Compound; Space group; Case; Functional; Remark; Result
YAuAgIn; F-43m; (110) surface, 7.3 Å film; DFT-HSE06; -; calculated electronic band gap 0.0 eV
Nb8N; P42/mnm; sulfur-on-nitrogen substitution, 1 out of 4; DFT-r2SCAN; -; electronic density of states near the Fermi level (within about 0.4 eV) 0.817 states/eV per atom
Np(100) slab; P4/nmm; 6.8 Å thick; MS-B86bl; doubtful: it includes the strain energy of another functional's geometry; surface energy σ 2.1 J/m^2
ordered Ta1.5Nb0.5CN; P3m1; neutral nitrogen vacancy (next to 1 Nb and 3 Ta), supercell of 32 atoms; DFT-PBEsol; -; electronic density of states near the Fermi level (within about 0.4 eV) 0.504 states/eV per atom
CuRh5(110) slab; C2/m; 10.2 Å thick; DFT-r2SCAN; -; surface energy σ 2.6 J/m^2
In5N2As3; Imm2; -; DFT-HSE06; -; electronic density of states near the Fermi level (within about 0.4 eV) 0.025 states/eV per atom
ZnHg2Se3(11-20) slab; P3m1; 10.5 Å thick; Stillinger-Weber (force field); -; surface energy σ 0.6 J/m^2
NpNi2Ge2; I4/mmm; -; DFT-PBEsol; not the ground state; "electronic density of states near the Fermi level (within about 0.2 eV) 2.113 states/eV per atom; degree of spin polarisation around E_F 57.14 %; largest on-site spin moment 3.407 μB"
IrPt3Sc2Ge4; C222; tin-on-germanium substitution (site 1 of 3), 1 out of 12; DFT-r2SCAN; -; electronic density of states near the Fermi level (within about 0.4 eV) 0.413 states/eV per atom
karrooite (MgTi2O5); Cmcm; Ru substituting for Ti, 1 in 12; DFT-HSE06; -; "a-axis length 3.736 Å; unit cell dimension b 9.692 Å; unit-cell parameter c 9.997 Å; average distance from the dopant site to its 6 nearest neighbors 1.986 Å; relative variation of the volume per atom 0.388 %"
Tl2YNaCl6(11-20) slab; R-3; 11.3 Å thick; HISS; -; calculated lowest direct band-gap energy E_dir 5.181 eV
InCu7; Fm-3m; lithium-on-copper substitution (next to 10 Cu and 2 In), 1 out of 28; DFT-r2SCAN; -; "a-axis length 7.412 Å; average distance from the dopant site to its 12 nearest neighbors 2.638 Å; relative variation of the volume per atom 0.271 %"
ordered Mg0.25Hg0.25Zn0.5Se; I-42m; bismuth-on-selenium substitution, 1 out of 16; N12; doubtful; "total spin moment m_s of the cell 0.334 μB; largest on-site spin moment 0.091 μB"
Bi2Rh3S2; R-3m; neutral rhodium vacancy, 28 atoms per supercell, pure elements as reference; DFT-PBEsol; -; formation energy 0.3 eV
Nb3ReSe8; Cm; -; vdW-DF-cx; -; net magnetization 0.0 μB/atom
InAg2Au6(100) slab; C2/m; 8.7 Å thick; r²SCAN+SOC; -; electron work function 4.7 eV